Formula	Symmetry	System	Functional	Result
SnGeHf2O8	Imm2, no. 44	-	HSE06	computed bandgap 3.76 eV
SnGe2Si5	R3m, no. 160	neutral Sn vacancy (V_Sn), 32-atom host supercell, chemical potentials taken from the elemental phases	MACE-MPA-0 (machine-learned potential)	defect formation energy 1.69 eV
Na4SSe	P4/mmm	(101) surface, 15.3 Å film	PBE	computed bandgap 2.27 eV
FeB-type TiSi	Pnma, no. 62	(100) slab, film thickness 9.7 Å	PBEsol	surface energy σ 2.61 J m⁻²